crystal  symmetry  case  method  remark  result
MoGe₂  P6₂22, no. 180  -  r²SCAN  -  lowest optical phonon frequency at Γ (imaginary shown as negative) 126.8 1/cm
InAl₃P₃As  Amm2, no. 38  -  GGA-PBEsol  -  Γ-point frequency of the computational cell's topmost phonon branch 425.5 1/cm
Co2Ga2Ge  P-3m1  -  SCAN  -  volume per atom 13 A^3/atom
BaSr2Ga4O9  R32  -  GGA-PBEsol  -  direction-averaged hole mass mh (harmonic mean) 2.011 mₑ
Cs₂SeI₄  I4/mmm, no. 139  +3% biaxial strain in the (001) plane  PET-OMAD-S+D3(BJ) (machine-learned potential)  -  energy difference ΔE with respect to the unstrained lattice 4.136 meV atom⁻¹; direction-averaged in-plane stress σip (positive for tension) 0.443 GPa
SrCaO2  I41/amd  -  evGW0@PBEsol  -  calculated E_gap 5.8 eV
PbSnSeTe  Amm2, no. 38  +1% biaxial strain in the (010) plane  rev-vdW-DF2  -  energy difference ΔE with respect to the unstrained lattice 0.802 meV atom⁻¹; direction-averaged in-plane stress σip (positive for tension) 0.479 GPa
rhombohedral perovskite LaCoO₃  -  -  optB88-vdW  -  average DOS within approximately ±0.4 eV of the Fermi level 0.572 states/eV per atom
Ir₄Ga₃Ge  P4/mmm, no. 123  -  LDA  -  average DOS within approximately ±0.2 eV of the Fermi level 0.617 states/eV per atom
TiIrRhIn  I4̄m2, no. 119  -  PBEsol+DMFT  -  max. long-lived d moment (PM state) 0.090 μB; largest instantaneous d-shell magnetic moment 1.520 μB; quasiparticle mass enhancement 1.101
InAl₄SbAs₄  R3m, no. 160  +1% biaxial strain in the (11-20) plane, other dimensions held  PET-OMAD-S (machine-learned potential)  -  energy difference ΔE with respect to the unstrained lattice 2.181 meV atom⁻¹; direction-averaged in-plane stress σip (positive for tension) 1.375 GPa
SbAsSe₃  C2/m, no. 12  -  r²SCAN+D3(BJ)  doubtful  direction-averaged hole mass mh (harmonic mean) 0.316 mₑ